DFT results

## (100)-oriented monoclinic CoNiGeSi surface (space group P21, no. 4), 9.0-Å-thick slab
PBEsol results
average distance from each atom to its closest neighbor: 2.319 Å
extent of the slab's atomic coordinates along the surface normal: 7.787 Å
separation of the closest pair of atoms: 2.269 Å